r2SCAN run on LaPtGa2Al4 [P4/mmm], (100) surface, ending in LaPtAl2 over Ga2Al2 finished: work function = 4.01 eV
r2SCAN run on Sr2Pt2Cd [Immm], (1 0 1) surface plane, terminated by Cd over Sr and, on the other side, terminated by Sr over 2 Pt finished: mean surface energy = 0.83 J/m², mean tensile surface stress averaged over directions = 1.3 N/m
r2SCAN run on TaIr2Ge2 [Pnnm], (0 3 1) surface plane, terminated by Ir2Ge over Ta finished: outer atoms move out from slab middle (Ge) = 0.10 Å
HSE06 run on VS3 [P21/m], (102) surface, ending in half a plane of S over S, V, S, S, half a plane of S and S, from the bulk band edges finished: ionization energy = 5.61 eV